First-principles data

Crystal	Case	Method	Remark	Most-stable-site segregation energy, bulk NiAl same-site reference, negative when bound [eV]
tungsten incorporated on the nickel sublattice at the Σ5 (210) symmetric tilt grain boundary about [001] in CsCl-type NiAl	1.36 solute atoms per nm²	RPBE	not checked against measurements	-0.21